Simulation summary

transition-state theory on r²SCAN+rVV10 run on hydroxylated alpha-Al2O3 (0001) surface with 15.3 bridging OH groups per square nanometre, reaction O-AlMe2* + H2O2 → O-AlMe(OMe)* + H2O (oxidant's insertion; following O-H* + AlMe3 → O-AlMe2* + CH4; the grafted Al is bonded to one O and one OH of the surface), 1.37 nm² surface cell (remark: not checked against measurements) finished: log10 of the reaction rate per free site in s⁻¹ from the gas at 1 Torr and 400 °C = 4.8, log10[k(100 °C)/s⁻¹], starting from the adsorbed state = 9.3, log10[k(200 °C)/s⁻¹], starting from the adsorbed state = 10.3, log10[k(300 °C)/s⁻¹], starting from the adsorbed state = 10.9, log10[k(400 °C)/s⁻¹], starting from the adsorbed state = 11.3
transition-state theory on HSE06-D3(BJ)//r²SCAN+rVV10 run on H-covered Si(110), reaction SiHCl3(g) + H* → SiHCl2* + HCl(g) (exchange with a surface group; the two bonds swap partners) at a surface Si atom, 1.25 nm² surface cell (remark: not checked against measurements) finished: log10 of the reaction rate per free site in s⁻¹ from the gas at 1 Torr and 400 °C = -13.6, log10 of the reaction rate per free site in s⁻¹ from the gas at 1 Torr and 600 °C = -10.0, log10 of the reaction rate per free site in s⁻¹ from the gas at 1 Torr and 800 °C = -7.6, log10 of the reaction rate per free site in s⁻¹ from the gas at 1 Torr and 1000 °C = -6.0, log10[k(400 °C)/s⁻¹], starting from the adsorbed state = -5.1, log10[k(600 °C)/s⁻¹], starting from the adsorbed state = -1.1
transition-state theory on HSE06-D3(BJ)//r²SCAN+rVV10 with a ωB97M-V cluster correction run on 2×1-reconstructed Si0.5Ge0.5(100) surface, one H per dimer atom, etch step H2O2(g) → H2O (near the surface, with no covalent bond to it) + O (on the site's own Si and its neighbour Ge), with the surface's Si-Ge (the named bond) parted (the first reaction of H2O2 near the Si-Ge dimer bond of (*Ge)(*GeH)(*Si)SiH), site with one Si atom initially bonded to one H (1.49 Å), one Si (2.36 Å) and two Ge (2.40, 2.45 Å), 1.22 nm² surface cell (remark: r2SCAN+rVV10 missed its lab check on barriers; another bond may react more easily; one random arrangement of the alloy) finished: log10 of the reaction rate per free site (s⁻¹) from the gas at 1 Torr and 25 °C = -16.2, log10 of the reaction rate per free site (s⁻¹) from the gas at 1 Torr and 250 °C = -8.2, log10 of the reaction rate per free site (s⁻¹) from the gas at 1 Torr and 600 °C = -3.7, log10 of the kinetic constant in s⁻¹ for the adsorbed molecule passing over the barrier at 25 °C = -9.8, log10 of the kinetic constant in s⁻¹ for the adsorbed molecule passing over the barrier at 250 °C = -0.5
transition-state theory on rev-vdW-DF2//r²SCAN+rVV10 run on bare monoclinic ZrO2(-111) slab, etch step CF3I(g) → CF3 (on 1 O and 1 Zr) + I (on 2 Zr) (CF3I breaking its C-I bond), 1.33 nm² surface cell (remark: not checked against measurements) finished: log10 of the reaction rate per free site in s⁻¹ from the gas phase at 1 Torr and 25 °C = -19.7, log10 of the reaction rate per free site in s⁻¹ from the gas phase at 1 Torr and 250 °C = -10.9, log10 of the reaction rate per free site in s⁻¹ from the gas phase at 1 Torr and 600 °C = -5.9, log base 10 of the per-second reaction rate constant of the adsorbed species at 25 °C = -17.0, log base 10 of the per-second reaction rate constant of the adsorbed species at 250 °C = -4.3, log base 10 of the per-second reaction rate constant of the adsorbed species at 600 °C = 2.4